First-principles data

With r²SCAN and r²SCAN+rVV10, we obtain for Ag2CdGeTe2Se2 (C2) a static k value of 13.

With r²SCAN+U and HSE06, we obtain for Co$_2$GeF$_8$ (P-1, triclinic) a static k value of 6.

With r2SCAN, we obtain for La$_3$BO$_3$N$_2$ (Pnma, orthorhombic) a static k value of 25.

With r2SCAN, we obtain for NaYP2S6 (P-1) a static k value of 10.

With r²SCAN and r²SCAN+rVV10, we obtain for As2Se2S (C2/m) a static k value of 74.

With r²SCAN and r²SCAN+rVV10, we obtain for AlGa$_3$Sb$_4$ (P-43m, cubic) a static k value of 15.

With r2SCAN, we obtain for sillimanite (Al$_2$SiO$_5$) (Pnma, orthorhombic) a static k value of 7. In the lab, it shows a static permittivity of 11 (sillimanite, 298 K).

Calculations on Ba2SrWO6 (R-3) with r2SCAN yield a static k value of 28.